Computed values

Compound	Symmetry	Method	Field gradient Vzz (Rb) [×10²¹ V/m²]	Field gradient's asymmetry (Rb)	Quadrupole coupling size (Rb) [MHz]	Highest NQR line (Rb) [MHz]	Field gradient Vzz (Fe) [×10²¹ V/m²]	Field gradient's asymmetry (Fe)
RbFeCl₃	C2/c, #15	r²SCAN+U	1.42	0.39	4.58	2.35	18.8	0.27